wurtzite beryllium monoxide by HSE06 -> distance from O to Be (the 3 nearest Be) 1.64 Å, stretching force constant between O and Be (the 3 nearest Be) 5.5 eV/Å², distance from O to Be (the 4th nearest Be) 1.65 Å, stretching force constant between O and Be (the 4th nearest Be) 5.1 eV/Å²